r2SCAN+SOC gives NbVW (P-3m1) (+1.8% shear strain between [0001] and [1-100]) a N(E) within ~0.2 eV of E_F of 1.101 states/eV per atom, an elastic strain energy of 0.768 meV atom⁻¹ and a shear component of the stress tensor of 0.995 GPa.
mBEEF gives VTaNbIr (F-43m, no. 216) an atomic volume of 15.2 A^3/atom.
HSEsol gives ScZrTi2P2 (I4mm, no. 107) a N(E) within ~0.2 eV of E_F of 0.481 states/eV per atom.
DFT (PBEsol) predicts that BaHgAsH (P4/nmm, no. 129) has a bulk elastic modulus of 41 GPa.